- SrRu2As2(100) [No. 139], film 6.2 angstroms in thickness: GGA-PBE DOS near E_F (about ±0.2 eV) 0.587 states/eV per atom